NbN in Fm-3m, in shear on (111) along [-1-12], other stresses relaxed / DFT (r2SCAN) (remark: in r2SCAN the structure is unstable, or nearly so, even before it's strained) / separation of the niobium–nitrogen neighbours most extended by the load when sheared to 17.5% strain 2.356 angstrom / separation of the niobium–nitrogen neighbours most extended by the load when sheared to 21% strain 2.392 angstrom / separation of the niobium–nitrogen neighbours most extended by the load when sheared to 24.5% strain 2.429 angstrom / separation of the niobium–nitrogen neighbours most extended by the load when sheared to 28% strain 2.471 angstrom / separation of the niobium–nitrogen neighbours most extended by the load when sheared to 29.9% strain 2.498 angstrom / separation of the niobium–nitrogen neighbours most extended by the load when sheared to 31.5% strain 2.521 angstrom